Task: estimate the r²SCAN result for ErFe3Co2 in P6/mmm.
Answer: shear modulus of elasticity 69 GPa and Young's modulus 178 GPa

Q: What does r²SCAN give for Ti5NbC3 in No. 12?
A: The shear modulus of elasticity is 119 GPa and the Young's modulus is 299 GPa.

Task: estimate the r²SCAN result for orthorhombic Lu2Mo3O12.
Answer: shear modulus of elasticity 19 GPa and Young's modulus 48 GPa

Q: What does r²SCAN give for Sr3Cu8Sn4 in P63mc?
A: The shear modulus of elasticity is 35 GPa and the Young's modulus is 89 GPa.

Q: What does r2SCAN+rVV10 give for Cd2TeSe in P-4m2?
A: The shear modulus of elasticity is 14 GPa and the Young's modulus is 38 GPa.

Q: What does r²SCAN give for Sc2ZrAg in Fm-3m?
A: The shear modulus of elasticity is 36 GPa and the Young's modulus is 92 GPa.

Q: What does r²SCAN give for ScWB4 in No. 71?
A: The shear modulus of elasticity is 231 GPa and the Young's modulus is 540 GPa.

Task: estimate the r²SCAN result for SmTiO3Cl in C2/m.
Answer: shear modulus of elasticity 41 GPa and Young's modulus 108 GPa

Q: What does r²SCAN give for Sc4Rh7Ge6 in No. 229?
A: The shear modulus of elasticity is 93 GPa and the Young's modulus is 235 GPa.

Q: What does r²SCAN give for Sc2CuSi in No. 11?
A: The shear modulus of elasticity is 56 GPa and the Young's modulus is 141 GPa.

Q: What does r2SCAN+rVV10 give for SnPO3F in No. 14?
A: The shear modulus of elasticity is 21 GPa and the Young's modulus is 50 GPa.

Q: What does r²SCAN give for β-NbPd3?
A: The shear modulus of elasticity is 85 GPa and the Young's modulus is 224 GPa.

Task: estimate the r2SCAN+rVV10 result for InBi2Te in P4/mmm.
Answer: shear modulus of elasticity 21 GPa and Young's modulus 56 GPa

Task: estimate the GGA-PBEsol result for Y7HgZr8N16 in No. 2.
Answer: shear modulus of elasticity 138 GPa and Young's modulus 341 GPa

Q: What does r²SCAN give for Pr2Zn3Ge6 in No. 63?
A: The shear modulus of elasticity is 52 GPa and the Young's modulus is 129 GPa.

Task: estimate the r²SCAN result for HfRuGe in P-62m.
Answer: shear modulus of elasticity 102 GPa and Young's modulus 261 GPa